First-principles data

1. GeHfPdSi (Pmn21): vdW-DF-cx mean density of states in a window of roughly ±0.2 eV centred on E_F 0.385 states/eV per atom
2. In3PSb2 (P3m1): HSE mean density of states in a window of roughly ±0.2 eV centred on E_F 0.022 states/eV per atom, G_Hill 25.84 GPa, E_Hill 66.08 GPa, C11 87.60 GPa, C12 31.62 GPa, C13 27.98 GPa
3. AgPdPtTa (I-4m2), on the lattice of TaRhPtPd: HSE mean density of states in a window of roughly ±0.2 eV centred on E_F 0.756 states/eV per atom, mean Fermi speed 2.633 10⁵ m/s
4. Ge3S2Se2Te2 (P3m1): vdW-DF3-opt1 mean density of states in a window of roughly ±0.2 eV centred on E_F 0.484 states/eV per atom
5. PdTi2Zn (I4/mmm): HSE mean density of states in a window of roughly ±0.2 eV centred on E_F 0.876 states/eV per atom, mean Fermi speed 4.627 10⁵ m/s
6. AuInNiSn (P3m1), -0.75% biaxial strain in the (11-20) plane: HSEsol+SOC mean density of states in a window of roughly ±0.2 eV centred on E_F 0.372 states/eV per atom, mean Fermi speed 10.05 10⁵ m/s, average in-plane normal stress (+ tensile, − compressive) -1.225 GPa
7. AuTa (P4/nmm), +2.4% uniaxial strain along [100]: GGA-PBEsol mean density of states in a window of roughly ±0.2 eV centred on E_F 0.735 states/eV per atom, mean Fermi speed 5.262 10⁵ m/s, strain-induced change in total energy 5.547 meV per atom, uniaxial tensile stress (negative in compression) 3.588 GPa
8. CuLa2Sc (P4mm), on the lattice of La2ScAg: DFT-LDA mean density of states in a window of roughly ±0.2 eV centred on E_F 1.363 states/eV per atom, mean Fermi speed 2.695 10⁵ m/s
9. Ba2AuCu2 (R-3m): r²SCAN (remark: doubtful) mean density of states in a window of roughly ±0.2 eV centred on E_F 0.648 states/eV per atom
10. PbSi2CGe2 (P3m1): PBEsol+D3(BJ) mean density of states in a window of roughly ±0.2 eV centred on E_F 0.057 states/eV per atom
11. CuRuTa2 (Cmmm): HSE mean density of states in a window of roughly ±0.2 eV centred on E_F 0.473 states/eV per atom, mean Fermi speed 6.089 10⁵ m/s
12. BaMg4Pb2Si (P4/mmm): SCAN+rVV10 mean density of states in a window of roughly ±0.2 eV centred on E_F 0.336 states/eV per atom